| formula | space group | case | method | result |
|---|---|---|---|---|
| beta-gallium oxide | C2/m, no. 12 | nitrogen interstitial (N_i), charge state +2, C1 symmetry | PBEsol at r2SCAN's lattice | bond length N-O (the shortest at the defect) 1.296 Å |
| monoclinic hafnium oxide | - | nitrogen substitutional on oxygen (N_O), net charge +2, oxygen site of coordination number 3, defect symmetry C1 | r²SCAN | bond length N-O (at the defect) 1.405 Å; net spin moment 1 μB |